When hexagonal VIrSi in P-62m, no. 189 is calculated with GGA-PBE, the density is 10.68 g/cm3, the mean nearest-neighbour distance is 2.449 angstrom, the a is 6.238 angstrom, the cell parameter along the c axis is 3.755 angstrom and the mean Ir-site bond distance (CN = 4) is 2.411 angstrom.

When face-centered cubic Ni (ferromagnetic (001) sheets with alternating magnetization) is calculated with GGA-PBEsol, the density is 9.409 g/cm3 and the mean nearest-neighbour distance is 2.446 angstrom. As measured, Ni (fcc, Fm-3m) has a density of 8.9 g/cm³ (298 K).

We ran GGA-PBE on monoclinic Ca2HfTeO6 in C2/m, no. 12 and found that its density is 5.818 g/cm3, its mean nearest-neighbour distance is 2.146 angstrom, its a is 9.962 angstrom, its length of lattice vector b is 5.845 angstrom, its cell parameter along the c axis is 5.749 angstrom and its lattice parameter β (conventional cell) is 124.7 degrees.

We ran GGA-PBE on cubic InTiO3 in Pm-3m, no. 221 and found that its density is 5.813 g/cm3, its mean nearest-neighbour distance is 2.122 angstrom, its a is 3.919 angstrom and its mean In-site bond distance (CN = 12) is 2.771 angstrom.

We ran GGA-PBEsol on cubic NaAgO in F-43m, no. 216 (under biaxial strain of +1% in the (001) plane) and found that its density is 5.518 g/cm3, its mean nearest-neighbour distance is 2.430 angstrom, its minimum first-shell coordination distance d_min of Na is 2.430 angstrom, its longest Na–neighbour distance in the first coordination sphere is 2.430 angstrom and its strain along the (001) plane normal is -0.532 %.

We ran GGA-PBE on hexagonal In2GaAlS6 in P-6m2, no. 187 and found that its density is 4.016 g/cm3, its mean nearest-neighbour distance is 2.461 angstrom, its a is 3.998 angstrom, its cell parameter along the c axis is 15.50 angstrom and its average distance from the S site to its first coordination shell is 2.497 angstrom.

When trigonal Nb2Mo2SSe7 in P3m1, no. 156 is calculated with PBE+D3(BJ), the density is 6.631 g/cm3, the mean nearest-neighbour distance is 2.540 angstrom, the a is 3.331 angstrom, the cell parameter along the c axis is 25.09 angstrom and the mean Nb-site bond distance (CN = 6) is 2.577 angstrom.

We ran GGA-PBEsol on InS in Fm-3m and found that its density is 5.590 g/cm3, its mean nearest-neighbour distance is 2.794 angstrom, its a is 5.588 angstrom and its mean In-site bond distance (CN = 6) is 2.794 angstrom. When InS (orthorhombic, Pnnm) is measured, the density is 5.2 g/cm³ (298 K).